First-principles data

Q: What does RPBE give for the bcc Mo Σ7(321)[-111] symmetric tilt GB with Cu solute (1.08 solute atoms per nm²) (remark: the same calculation in r2SCAN missed its lab check)?
A: The most negative segregation energy among the sites, from the most stable site in bulk Mo (negative = attractive) is -0.86 eV.